Computed values

| compound | symmetry | case | measured | method | remark | result |
|---|---|---|---|---|---|---|
| MoW2GeSi5 | Cm, #8 | -1.5% [001] uniaxial strain | - | optB88-vdW | - | DOS within ~0.2 eV of E_F 0.129 states/eV per atom; strain energy per atom 3.529 meV atom⁻¹; applied uniaxial stress (σ > 0 for tension) -5.202 GPa |
| In6SbAs5 | P3m1, #156 | -2% [0001] uniaxial strain | - | GGA-PBE | - | mean atomic volume 30.2 Å3/atom |
| Co3Ni2Ru | P3m1, #156 | - | - | MACE-MPA-0 (machine-learned potential) | - | frequency of the lowest Γ-point optical mode (negative values denote imaginary frequencies) 71.36 cm^-1 |
| K2As2SnS6 | P-3, #147 | -1.5% [11-20] uniaxial strain | - | PET-OMat-S (machine-learned potential) | - | strain energy per atom 1.021 meV atom⁻¹; applied uniaxial stress (σ > 0 for tension) -0.797 GPa |
| HfZrO4 (hafnium zirconate) | Cmmm, #65 | - | - | GGA-PBEsol | - | ΔE relative to Pmmn 30.27 meV atom⁻¹ |
| SnZrO3 | R3m | - | - | GGA-PBEsol | - | hole effective mass (harmonic mean over directions) 0.892 m0 |
| wurtzite zinc monoselenide | P63mc, #186 | - | band gap = 2.8 eV (wurtzite, 300 K, direct) | HSE06@PBE | - | calculated band gap E_g 2.40 eV |
| GePb2C2 | R3m, #160 | at 6 GPa | - | r2SCAN+SOC | - | DOS within ~0.2 eV of E_F 0.268 states/eV per atom |
| InAlBi2 | R-3m | - | - | LDA | - | frequency of the lowest Γ-point optical mode (negative values denote imaginary frequencies) 57.52 cm^-1 |
| GaIn3N3As | Amm2, #38 | [001]–[100] shear strain: +1.5% | - | TPSS | - | calculated band gap E_g 0.00 eV |
| stannite copper manganese tin sulfide | I-42m, #121 | - | - | GGA-PBEsol | - | mean atomic volume 19.6 Å3/atom |
| cubic antiperovskite Ba3NAs | - | +0.5% [111] uniaxial strain | - | PET-OMat-S (machine-learned potential) | without LO-TO splitting | top zone-centre optical mode 116 cm^-1 |
| SnNiRhMn | F-43m, #216 | - | SnNiRhMn (L2_1 Heusler, Fm-3m): saturation moment per atom = 1.01 μB | GGA-PBE | - | net magnetization 1.07 Bohr magnetons per atom |
| ZnCd2S3 | Imm2, #44 | at 3 GPa | - | GGA-PBE | - | first-shell Zn bond distance (max.) 2.357 Å; ΔV/V_0 -4.531 % |
| TiSc2BaO6 | Imm2, #44 | - | - | GGA-PBEsol | without LO-TO splitting | top zone-centre optical mode 723 cm^-1 |
| Ta2O5 | Cm | +4.5% shear strain between [010] and [001] | - | r²SCAN | - | average nearest-neighbor distance ⟨d_NN⟩ 1.935 Å; minimum first-shell coordination distance d_min of Ta 1.861 Å; first-shell Ta bond distance (max.) 2.426 Å |